DFT results

[PBEsol+DMFT] monoclinic YRuPbSi [P2₁/m]: maximum dynamically screened moment of a d shell in the paramagnetic state = 0.040 μ_B, maximum instantaneous local moment of a d shell = 1.439 μ_B, effective mass enhancement = 1.049
[PBEsol+DMFT] cubic Fe₃Si [Fm3̄m]: maximum dynamically screened moment of a d shell in the paramagnetic state = 2.308 μ_B, maximum instantaneous local moment of a d shell = 2.582 μ_B
[PBEsol+DMFT] rhombohedral FeIr₂Pd [R3m], (112̄0) surface, 6.7 Å thin film: maximum dynamically screened moment of a d shell in the paramagnetic state = 2.616 μ_B, maximum instantaneous local moment of a d shell = 2.834 μ_B
[PBEsol+DMFT] C15 NbCo₂ [Fd3̄m], magnesium at the niobium position (MgNb), substitution level 1/8: maximum dynamically screened moment of a d shell in the paramagnetic state = 0.351 μ_B, maximum instantaneous local moment of a d shell = 1.769 μ_B
[PBEsol+DMFT] TaFePt2 [P4/mmm]: maximum dynamically screened moment of a d shell in the paramagnetic state = 0.821 μ_B, maximum instantaneous local moment of a d shell = 1.932 μ_B
[PBEsol+DMFT] tetragonal CrPt₆In [P4/mmm]: maximum dynamically screened moment of a d shell in the paramagnetic state = 3.257 μ_B, maximum instantaneous local moment of a d shell = 3.565 μ_B
[PBEsol+DMFT] L12 FePd₃, aluminum at the iron position (AlFe), substitution level 1/8: maximum dynamically screened moment of a d shell in the paramagnetic state = 3.016 μ_B, maximum instantaneous local moment of a d shell = 3.124 μ_B
[PBEsol+DMFT] trigonal MoVS₃Te [P3m1]: maximum dynamically screened moment of a d shell in the paramagnetic state = 0.767 μ_B, maximum instantaneous local moment of a d shell = 1.977 μ_B
[PBEsol+DMFT] TiB [Pnma]: maximum dynamically screened moment of a d shell in the paramagnetic state = 0.089 μ_B, maximum instantaneous local moment of a d shell = 1.582 μ_B
[PBEsol+DMFT] hexagonal Co₃Si [P6₃/mmc]: maximum dynamically screened moment of a d shell in the paramagnetic state = 0.278 μ_B, maximum instantaneous local moment of a d shell = 1.434 μ_B
[PBEsol+DMFT] rhombohedral V₂S₃ [R3̄c]: maximum dynamically screened moment of a d shell in the paramagnetic state = 0.589 μ_B, maximum instantaneous local moment of a d shell = 1.943 μ_B, effective mass enhancement = 1.733
[PBEsol+DMFT] monoclinic Co₆Cu [C2/m], (001) surface, 14.7 Å thin film: maximum dynamically screened moment of a d shell in the paramagnetic state = 1.235 μ_B, maximum instantaneous local moment of a d shell = 1.756 μ_B, effective mass enhancement = 2.700
[PBEsol+DMFT] cubic Zr₄Co₇Ge₆ [Im3̄m], nickel at the germanium position (NiGe), substitution level 1/12: maximum dynamically screened moment of a d shell in the paramagnetic state = 0.175 μ_B, maximum instantaneous local moment of a d shell = 1.432 μ_B
[PBEsol+DMFT] hexagonal FeGe [P6/mmm]: maximum dynamically screened moment of a d shell in the paramagnetic state = 1.020 μ_B, maximum instantaneous local moment of a d shell = 1.918 μ_B, effective mass enhancement = 2.566
[PBEsol+DMFT] rhombohedral Ti₃TaNb₃C₇ [R3m]: maximum dynamically screened moment of a d shell in the paramagnetic state = 0.088 μ_B, maximum instantaneous local moment of a d shell = 1.657 μ_B
[PBEsol+DMFT] Fe3AlSi2 [P6/mmm]: maximum dynamically screened moment of a d shell in the paramagnetic state = 0.909 μ_B, maximum instantaneous local moment of a d shell = 1.846 μ_B, effective mass enhancement = 2.405